Simulation summary

We ran rev-vdW-DF2 on SnGeSb4Te8 in P2/m (+1.5% uniaxial strain along [100]) and found that its longest distance from Sb to its first shell of neighbours is 3.259 Å and its mean transverse strain is -0.489 %.